First-principles data

Task: estimate the r²SCAN result for a (001) slab of orthorhombic NaBF₄ (F termination above NaBF₂, from the bulk band edges).
Answer: electron affinity 0.8 eV

Q: What does r2SCAN with HSE06 band edges give for N vacancy in Ca(N3)2 (Fddd) (site 16g at 0.12 0.12 0.5)?
A: The number of unpaired spins in charge state +1 is 0.00, the number of unpaired spins in charge state 0 is 1 and the number of unpaired spins in charge state -1 is 2.

Task: estimate the HSE06 result for a (110) slab of Hg₂MgTe₃ (Cmc2₁) (Hg₂Te₂ termination above MgHgTe₂, from the bulk band edges).
Answer: ionization potential 5.5 eV

Q: What does r2SCAN+rVV10 give for a (010) slab of AuYBaTeSe₂ (Cmcm) (Ba termination above 2 Se)?
A: The filled surface-state level above Ev is 0.29 eV, the energy of the lowest unoccupied surface state below the CBM is 0.15 eV and the average surface stress (fxx + fyy)/2 (positive in tension) is -0.2 N/m.

Task: estimate the r2SCAN+rVV10 with HSE06 band edges result for GaCuLa₂Se₅ (Cmc2₁).
Answer: p-type doping limit above the VBM 0.49 eV and EC − EF at the n-type dopability limit 0.34 eV

Q: What does r²SCAN give for a randomly mixed alloy of PdSeS (25% S) (P4₂/m)?
A: The alloy mixing energy E_mix is 7.5 meV per atom, the regular-solution coefficient of the mixing energy is 0.080 eV per shared site, the theoretical density is 7.45 g cm⁻³ and the (V − V_Vegard)/V_Vegard is 0.0 %.

Task: estimate the r2SCAN+rVV10 with HSE06 band edges result for a F-on-Se substitution (F_Se) in CdCsAsSe₃ (P2₁/c) (on the 4e position, fractional coordinates 0.21, 0.11, 0.47) (remark: further charges may be stable).
Answer: transition level ε(+1/−1) measured from the VBM 1.53 eV and transition level ε(+1/−1) measured down from the CBM 1.30 eV

Task: estimate the r²SCAN result for a (001) slab of α-ZrBa₂F₈ (2 F termination above F).
Answer: filled surface-state level above Ev 0.77 eV and average surface stress (fxx + fyy)/2 (positive in tension) 0.7 N/m

Q: What does r2SCAN+U+rVV10 give for the (10-2) surface of K2Co(CO3)2·4H2O (P21/c) (ending in H over K)?
A: The filled surface-state level above Ev is 0.21 eV and the average surface stress (fxx + fyy)/2 (positive in tension) is 0.0 N/m.

Task: estimate the r2SCAN+rVV10 result for a (110) slab of Bi₂Sr₃BaO (I4mm) (a half layer of Sr termination above BaSrBi₂O).
Answer: surface formation energy 0.7 J m⁻²

Task: estimate the r2SCAN+rVV10 with HSE06 band edges result for a N-on-Se substitution (N_Se) in GeAsSe (Pnna).
Answer: number of unpaired spins in charge state +1 0.00, number of unpaired spins in charge state 0 1 and number of unpaired spins in charge state -1 0.00

Task: estimate the r²SCAN result for the (131) surface of Sc6Sb5Se (C2/m) (ending in Sc6Sb5Se over Sc6Sb5Se).
Answer: work function φ 4.0 eV

Task: estimate the r²SCAN result for interstitial Mn diffusion in BN (zinc-blende, q=0, unpaired electrons: 1) (remark: If the spin changes on the way, to 3 unpaired electrons, the barrier in r2SCAN could be as low as 1.60 eV; If the spin changes on the way, to 3 unpaired electrons, the barrier in HSE06 could be as low as 1.38 eV; this method missed its lab check).
Answer: migration energy Em for 3D transport 1.93 eV

Task: estimate the r²SCAN result for the (001) surface of MgNb2O6 (P42/mnm) (ending in half a plane of MgO2 over NbO2).
Answer: surface formation energy 1.4 J m⁻²

Task: estimate the r2SCAN with HSE06 band edges result for a vacant La site (Va_La) in ZnLaSbO (P4/nmm) (at the allowed chemical potentials that minimize its formation energy).
Answer: formation energy for EF in the middle of the band gap 1.31 eV

Task: estimate the HSE06 result for an O self-interstitial (Oᵢ) in delafossite InCuO₂.
Answer: transition level ε(+1/0) measured from the VBM 0.75 eV and transition level ε(+1/0) measured down from the CBM 0.94 eV

Task: estimate the r2SCAN+rVV10 result for a (100) slab of MnCaBaTe₃ (Cmcm) (MnCaBaTe3 termination above MnCaBaTe3).
Answer: displacement of surface manganese atoms away from the middle of the slab -0.11 Å, displacement of surface barium atoms away from the middle of the slab -0.20 Å and displacement of surface calcium atoms away from the middle of the slab -0.39 Å

Task: estimate the r²SCAN result for corundum-type Ta₂Mg₄O₉ (P-3c1).
Answer: cohesive energy per atom with spin-orbit coupling (SOC) 6.26 eV atom⁻¹

Q: What does r2SCAN+rVV10 give for a randomly mixed alloy of (Bi₀.₂₅Sb₀.₇₅)₂S₃ (Pnma)?
A: The formation energy is -0.4 eV atom⁻¹.

Q: What does r²SCAN give for a (001) slab of ordered Ba₀.₅Sr₀.₅TiO₃ (P4/mmm) (TiO₂ termination above SrO, from the bulk band edges)?
A: The electron affinity is 4.4 eV.

Q: What does r2SCAN with HSE06 band edges give for a Sn-on-In substitution (Sn_In) in cubic InN (atomic chemical potentials pinned by the products of host decomposition) (remark: further charges may be stable; Its formation energy is below zero at every Fermi level, so either the crystal takes up this defect in bulk, or a competing phase that would limit it isn't listed)?
A: The formation energy for EF in the middle of the band gap is -1.11 eV.

Q: What does r²SCAN give for the (001) surface of Ba2Si (Pnma) (ending in Ba over Si)?
A: The calculated electronic band gap of the surface is 0.16 eV.

Q: What does r2SCAN+rVV10 with HSE06 band edges give for an O-on-P substitution (O_P) in InCdPS (R3m)?
A: The number of unpaired spins in charge state +1 is 0.00 and the number of unpaired spins in charge state 0 is 1.

Task: estimate the DD-RSH-CAM result for a vacant K site (Va_K) in Be₂Na₄K₂O₅ (P4₂/mnm) (remark: further charges may be stable).
Answer: transition level ε(0/−1) measured from the VBM 2.36 eV and transition level ε(0/−1) measured down from the CBM 4.26 eV